Compound; Symmetry; System; Method; Remark; Result
gaseous Cu(MeCp)2⁺; -; triplet, cation of: bis(methylcyclopentadienyl)copper; PBE0-D3(BJ)//ωB97X-D3(BJ); a ground state's spin is unsure; singlet–triplet splitting ΔEST (singlet minus triplet, no ZPE) 0.10 eV
PtAl2; Fm-3m; Al migration by the vacancy mechanism, self-diffusion; RPBE on r2SCAN geometries; "not checked against measurements; activation energies built on it missed their lab check"; migration barrier in all three dimensions 0.91 eV
adsorbate-free Cu (111) facet; -; N atom (bonded to 2 H and Si, and to Cu of the surface) of intact adsorbed SiMe3(NH2), surface coverage 1.14 nm⁻²; r2SCAN on r2SCAN+rVV10 geometries; -; "N Bader charge (ground state) -1.54 e; QTAIM charge of N in the presence of the core hole, including the hole's charge -1.47 e; ΔN_Bader of the adsorbate (core-hole state minus ground state, overestimates charge transfer) 0.44"
amorphous In-Ga oxide (In:Ga = 1:2); -; O atom (neighbours Ga at 1.81 Å (which has 4 O), Ga at 1.85 Å (4 O), Ga at 1.91 Å (4 O)), defect-free, quenched sample 7, 1 eV broadening, energy scale calibrated to ZnO's measured peak; r2SCAN with a full core hole; "such values missed their lab check; a learned potential made the glass"; "onset energy of the oxygen K-edge NEXAFS spectrum at the 0.25 Mb level 533.04 eV; center of gravity of the O K-edge absorption from 528 to 548 eV 539.04 eV; E_peak (O K-edge XAS, peak 1 of 3) 534.6 eV; energy position of oxygen K-edge XANES peak 2 of 3 537.9 eV; position of the 3rd of 3 oxygen K-edge X-ray absorption peaks 546.7 eV"
a-Ga-Zn-O (cation ratio Ga:Zn = 1:5); -; "O atom (bonded to 4 Zn; to 5 Zn without the defect; 3.94 Å from the defect) at interstitial H (charge -1; as a hydroxyl; nearest metals Zn at 2.4 Å, Zn at 2.5 Å, Zn at 2.5 Å, Zn at 2.8 Å and Zn at 3.1 Å)"; r2SCAN; "such values missed their lab check; a learned potential made the glass; it may ionize in a larger cell; metals trap two of the electrons, and in HSE06 such forms are almost never as stable as charge +1; the sign means little, as η is near 1"; "C_Q (e²qQ/h) of ¹⁷O 3.48 MHz; quadrupolar asymmetry 0.94"
β-Si3N4(0001) with 6.0 NH2 and 6.0 NH per nm²; -; "reaction Ta-N-H* + BCl3 → Ta-N-BCl2* + HCl (next cycle's ligand exchange; following N-H* + TaCl5 → N-TaCl4* + HCl and then N-TaCl4* + NH3 → N-TaCl3(NH2)* + HCl and then N-TaCl3(NH2)* + NH3 → N-TaCl2(NH2)2* + HCl and then N-TaCl2(NH2)2* + NH3 → N-TaCl(NH2)3* + HCl and then N-TaCl(NH2)3* + NH3 → N-Ta(NH2)4* + HCl; the grafted Ta is bonded to one NH of the surface), 1.50 nm² cell"; r2SCAN+rVV10; -; outward dipole of the supercell after the reaction and removal of any gaseous by-product, minus that of the pre-reaction surface -0.48 e Å
adsorbed CH3CH2O on chd-precovered (1.9 nm⁻²) Ru(0001); -; 1.59 nm² cell, chd: 1,3-cyclohexadiene; r2SCAN+rVV10//rev-vdW-DF2; "the same calculation in rev-vdW-DF2 missed its lab check on clean surfaces; the clean surface's cell may differ in width"; coverage-induced change in adsorption energy from the clean surface (positive if weaker) 0.23 eV
a-In-Zn-O (cation ratio In:Zn = 1:1); -; "In atom (bonded to 5 O; 2.74 Å from the defect) at interstitial H (charge +1; as a hydroxyl; nearest metals Zn at 2.5 Å, Zn at 2.5 Å, In at 2.7 Å, In at 3.0 Å and In at 3.0 Å)"; HSE06 on r2SCAN geometries; "such values missed their lab check, which had only other elements; a learned potential made the glass"; ¹¹⁵In NMR quadrupolar coupling parameter C_Q 278 MHz
a-In–Ga–Zn–O with cation ratio In:Ga:Zn = 1:4:1; -; "Ga atom (with a share of the trapped electrons; neighbours O at 1.95, 2.01, 2.03 and 2.07 Å; nearest metal Ga at 2.54 Å; 1.68 Å from the defect) at an O vacancy (charge 0; the missing O was bonded to 2 Ga; nearest metals Ga at 1.7 Å, Ga at 1.7 Å, Zn at 2.7 Å, Ga at 2.9 Å and Zn at 3.1 Å)"; LAK ΔSCF on r2SCAN geometries; "not checked against measurements; a learned potential made the glass"; EB(Ga 2p) − ⟨EB(Ga 2p, defect-free film)⟩ -0.23 eV
gas-phase protolysis PtH(CH3)2Cp + H2 → PtH2(CH3)Cp + CH4; -; -; ωB97M-V//ωB97X-D3(BJ); -; "Eckart transmission coefficient for the highest-energy transition state at 100 °C 1.8; Eckart transmission coefficient for the highest-energy transition state at 200 °C 1.4; Eckart transmission coefficient for the highest-energy transition state at 300 °C 1.3; Eckart transmission coefficient for the highest-energy transition state at 400 °C 1.2"
CHOH adsorbed on Rh(111) precovered with 1.3 (Cp) per nm²; -; 1.57 nm² cell; optB88-vdW//rev-vdW-DF2; "the same calculation in rev-vdW-DF2 missed its lab check on clean surfaces; the clean surface's cell may differ in width"; coverage-induced change in adsorption energy from the clean surface (positive if weaker) -0.01 eV
the aqueous equilibrium [Co(H2O)6]³⁺ + C3H3N2⁻ ⇌ [Co(C3H4N2)(OH)(H2O)4]²⁺ + H2O; -; ligand, in any protonation state: imidazole; ωB97M-V/SMD//B3LYP-D4 with no outer waters; "this method missed its lab check; the method's mean absolute error on like measurements is 9.3 log units"; "decadic logarithm of the complexation constant at 25 °C 32.6; standard reaction free energy ΔG° at 25 °C -186.3 kJ/mol"
a-In-Zn-O (cation ratio In:Zn = 1:2); -; "O atom (bonded to 1 In and 3 Zn; 3.70 Å from the defect) at an O vacancy holding one H (charge -1; as H on metal; the missing O was bonded to 1 In and 3 Zn; nearest metals Zn at 1.9 Å, Zn at 2.1 Å, In at 2.3 Å, Zn at 2.4 Å and Zn at 2.8 Å)"; r2SCAN; "such values missed their lab check; a learned potential made the glass; it may ionize in a larger cell; metals trap two of the electrons, and in HSE06 such forms are almost never as stable as charge +1"; "C_Q (e²qQ/h) of ¹⁷O 1.73 MHz; quadrupolar asymmetry 0.38"
amorphous SiO2 surface bearing 4.1 Si-CH3 groups per square nanometer; -; etch step (*O)2Si(CH3)2 + HF(g) + NH3(g) → (*O)SiF(CH3)2 + *OH + NH3(g) (HF breaking the Si-O back bond, with NH3 as the proton's relay), Si site with initial bond lengths Si-O 1.64, 1.65 Å and Si-C 1.84, 1.85 Å, breaking the 1.64 Å bond, 1.45 nm² cell; transition-state theory on r2SCAN+rVV10; "this method missed its lab check on barriers; may include the release of crowding strain; one patch of a glass that a learned potential made; one site of one small amorphous model"; "log10 of the rate constant in s⁻¹ for reaction from the adsorbed state at 25 °C -3.6; log10 of the rate constant in s⁻¹ for reaction from the adsorbed state at 250 °C 2.6; log10 of the rate constant in s⁻¹ for reaction from the adsorbed state at 600 °C 5.8"
an isolated pair of neutral Re and Os atoms; -; lowest electronic state found, relative to the separate atoms; scalar-relativistic CCSD(T); not checked against measurements; "interaction potential at an internuclear distance of 0.45 Å 7506.9 eV; interaction potential at an internuclear distance of 0.5 Å 5280.0 eV"
uncharged aqueous species [RuO2(C4H4O6)(H2O)]; -; "trigonal bipyramidal, triplet, ligand bound by 1 alcohol O and 1 carboxyl O, protonated at alcohol O and carboxyl O; ligand, in any protonation state: L-tartrate"; B3LYP-D4/C-PCM with no outer waters; -; highest harmonic vibrational frequency 3768 cm^-1
Ba4Hf3O10 member of the Ruddlesden-Popper homologous series; -; (001)-oriented single-domain I4/mmm film, misfit strain um = +2%, parent RP axes ordered a ≤ b, 0 K, fixed-strain boundary conditions; r2SCAN+rVV10 with PBEsol's Born charges and ε∞; "not checked against measurements; functionals give different space groups"; "lowest principal static k-value 20.8; middle principal value of the diagonalised static permittivity tensor 52.7; largest eigenvalue of the static dielectric tensor 52.7"
Hf in place of one Al atom 2.9 Å below the Al-terminated NiAl(100) surface; -; -; RPBE on rescaled rev-vdW-DF2 geometries; "the same calculation in rev-vdW-DF2 missed its lab check on pure metals; the clean slab may be magnetic"; E_f(Hf_Al) with respect to solid Hf and Al 0.62 eV
amorphous gallium zinc oxide (1:1 Ga:Zn) with one O replaced by Cl; -; O site, d(Ga–O) = 1.86, 1.87 Å and d(Zn–O) = 1.93 Å in the defect-free cell; HSE06 (relaxed in HSE06); "a learned potential made the glass; not checked against measurements; one site in one model"; "reaction energy for filling the oxygen vacancy with ½Cl2 (charge state 0 → +1, Fermi level at the CBM, negative if favorable) -1.27 eV; reaction energy for filling the oxygen vacancy with ½Cl2 (charge state +2 → +1, Fermi level at the CBM, negative if favorable) -2.60 eV"
amorphous In-Ga oxide (In:Ga = 1:5); -; "In atom (bonded to 5 O; 3.01 Å from the defect) at interstitial H (charge -1; as a hydroxyl; nearest metals Ga at 2.6 Å, Ga at 2.6 Å, Ga at 2.7 Å, Ga at 2.8 Å and Ga at 3.0 Å)"; r2SCAN; "not checked against measurements; a learned potential made the glass; metals trap two of the electrons, and in HSE06 such forms are almost never as stable as charge +1; includes a lasting rearrangement of the glass; without the cell's charged background, about 0.2 eV higher per unit of positive charge; with the core hole its sign may differ"; "In 1s BE shift (initial state only) vs. mean In BE of the defect-free film 0.14 eV; In 1s BE shift (initial state only, same atom, defective minus pristine) 0.18 eV"
GaN (P63mc) with Hf on 6.25% of the Ga sites (2.7×10²¹ cm⁻³); -; periodic array of neutral dopants, at the undoped r2SCAN lattice; r2SCAN; not checked against measurements; spin-orbit correction to the Fermi energy measured from the conduction band minimum of the undoped host with rigid bands at the same electron density -0.001 eV
a-In–Ga–Zn–O with cation ratio In:Ga:Zn = 1:3:2; -; O atom (neighbours In at 2.05 Å (which has 5 O), In at 2.08 Å (5 O), Zn at 2.22 Å (5 O)), quenched, defect-free, sample ID 7, 1 eV broadening applied, energy calibrant: measured ZnO peak; LAK with a full core hole on r2SCAN geometries; "not checked against measurements; a learned potential made the glass"; "peak absorption cross section at the oxygen K edge (1st peak out of 3) 0.74 Mb; O K-edge absorption cross section at the 2nd of 3 peaks 0.78 Mb; O K-edge NEXAFS cross section at the 3rd of 3 maxima 0.44 Mb"
monoclinic zirconia; -; Ta dopant on a Zr site paired with an Al dopant on a Zr site, most favourable atomic arrangement for each defect charge; DD-r2SCAN; "its two charges lie on unlike sites or axes; not checked against measurements"; "(0/-) defect level above the top of the valence band 5.22 eV; pressure coefficient of the (0/-1) transition level relative to the valence band maximum 21 meV/GPa; shift per unit pressure of the (0/-1) trap depth measured from the conduction band edge, EC − ET -19 meV/GPa"
InGaZnO4 with an amorphous structure; -; "metal with a share of the trapped electrons at an O vacancy holding one H (charge -1; with two electrons trapped on metals)"; HSE06 on r2SCAN geometries; "such values missed their lab check, which had only other elements; a learned potential made the glass; most sites may ionize in a larger cell; some sites aren't minima in HSE06; some sites include a lasting rearrangement of the glass; most sites are probably less stable than at charge +1"; "size of the quadrupole coupling C_Q of ¹¹⁵In, mean over the 4 sites where it's bonded to 4 O and 1 H 216 MHz; mean absolute nuclear quadrupole coupling constant C_Q of indium-115 across the 8 sites with 5 bonded oxygen neighbours 221 MHz"
4H-SiC; P63mc; B on Si's site next to Mg on Si's site, 4H polytype, charge -1, C1 symmetry, local vibrational mode: the highest of 3, mostly of atoms other than the defect's B, in a phonon gap; r2SCAN; "its lab check passed, but had no case like this; the ground state's spin is unsure"; "harmonic vibrational frequency shift on substituting ¹⁰B for the defect's ¹¹B 3.0 cm^-1; Δν_harm (¹²C→¹³C, one C at 1.76 Å from defect B) -9.0 cm^-1"
product-side complex of the gas-phase protolysis ReF6 + (CH3)2NNH2 = Re(CH3N(CH3)NH)F5 + HF; -; multiplicity = 2; ωB97X-D3(BJ); -; "ΔS with respect to the free reactants at 298 K and 1 bar -168.1 J/(mol K); q_Hirshfeld (first reactant fragment) -0.47 e; excess of spin-up over spin-down electrons on the first reactant's atoms 0.99"
zirconium; P63/mmc; Mn solute; optB86b-vdW on r2SCAN geometries; the same calculation in r2SCAN missed its lab check on differences between solutes; equilibrium activation energy for diffusion by the vacancy mechanism, relative to its most stable site 3.05 eV
MgZnO2 (Pmc21) with In on 6.25% of the Zn sites (1.3×10²¹ cm⁻³); -; ordered alloy, periodic array of neutral dopants, at the undoped r2SCAN lattice; r2SCAN; not checked against measurements; "mean Δa/a0 (free cell) 0.470 %; relaxed-cell strain along a 0.431 %; fractional change in lattice parameter b upon cell relaxation 0.523 %; c-axis lattice strain upon cell relaxation 0.457 %; lattice strain Δa/a0 normalised by the number of dopant atoms per unit volume 3.55 Å³; theoretical change in Eg due only to the lattice strain from the dopants -0.046 eV"
TiB2; P6/mmm; Ir migration by the interstitial mechanism; RPBE on r2SCAN geometries; not checked against measurements; "migration energy in the (001) plane 1.69 eV; upper limit on the migration energy for diffusion in all three dimensions 2.82 eV; E_int − E_min, with E_int for the true interstitial and E_min for the lowest-energy form, on a host site 1.25 eV; interstitial migration energy Em along a path that never takes a substitutional site 0.43 eV"
initially bare Mo(110), then modified (added N: 1.2 per nm²); -; recoil ejection of N from the surface, kick along the outward normal to the N atom, which has 4 N-Mo bonds to the surface and is outermost, 0.84 nm² cell at 0 K, one trajectory after a recoil of 6.955 eV; r2SCAN molecular dynamics; -; "spin moment inside the atomic spheres of the nitrogen at 5.74 fs 0.00 μB; spin moment inside the atomic spheres of the nitrogen at 13.21 fs 0.89 μB; spin moment inside the atomic spheres of the nitrogen at 25.07 fs 1.58 μB; spin moment inside the atomic spheres of the nitrogen at 41.5 fs 1.79 μB; spin moment inside the atomic spheres of the nitrogen at 61.15 fs 1.87 μB"
amorphous In-Zn oxide (In:Zn = 2:1); -; "O atom (bonded to 3 In and 1 Zn; 3.70 Å from the defect) at an O vacancy (charge 0; the missing O was bonded to 4 In; nearest metals In at 1.4 Å, In at 2.0 Å, In at 2.4 Å, In at 2.8 Å and Zn at 3.7 Å)"; r2SCAN; "not checked against measurements; a learned potential made the glass; with the core hole its sign may differ"; "O 1s BE shift (initial state only) vs. mean O BE of the defect-free film 0.18 eV; O 1s BE shift (initial state only, same atom, defective minus pristine) -0.04 eV"
beta-Ga2O3; C2/m; interstitial O, net spin 1 μB at charge +1 and 0 μB at charge 0; DD-r2SCAN; "the host also self-traps holes; such values missed their lab check"; "classical (Franck-Condon) emission energy for radiative hole capture at charge 0 0.51 eV; vertical optical ionization energy, hole to the valence band, initial charge state +1 3.96 eV"